Calculated properties

CaAg2Ge2 [I4/mmm], -2% uniaxial strain parallel to [110]; r²SCAN; density of states within about 0.2 eV of the Fermi level 0.286 states/eV per atom; energy relative to the unstrained cell 1.871 meV/atom; uniaxial stress, positive in tension -1.536 GPa
NbNiAg [P63/mmc]; HSE06; density of states within about 0.2 eV of the Fermi level 0.622 states/eV per atom
MgBeGe2As4 [I-4]; HISS; calculated smallest direct gap 1.954 eV; hole mass (harmonic mean over directions) 0.222 m_e
ZrTiVN3 [Imm2]; MACE-MPA-0 (machine-learned potential); lowest optical phonon at the zone centre (negative if imaginary) 69.81 cm⁻¹
TiNb5 [Cmmm], at 10 GPa; HSE06; calculated band gap 0.00 eV
NiPt2Te6 [R-3]; r²SCAN; longitudinal speed of sound in a polycrystal 2.866 km/s; transverse speed of sound in a polycrystal 1.625 km/s; elastic Debye temperature 183.8 K
SrPtSi3 [I4mm]; OFR2; density of states within about 0.2 eV of the Fermi level 0.306 states/eV per atom
ordered Sn0.125Si0.375Ge0.5 [P-43m]; LDA; calculated band gap 0.20 eV